First-principles data

r2SCAN+U gives NbVF₆ (space group No. 2) a total magnetic moment per atom of 0.50 μB per atom.

HSE06 hybrid DFT predicts that LiMgF3 (space group Pnma) has a calculated lowest direct bandgap of 9.82 eV.

r2SCAN+U predicts that Li2Ni3Al2O8 (space group P1) (remark: the magnetic order is undecided) has a total magnetic moment per atom of 0.13 μB per atom.

r2SCAN meta-GGA gives fergusonite LuTaO₄ (space group No. 15) a shear elastic modulus of 80 GPa and a tensile modulus of 207 GPa.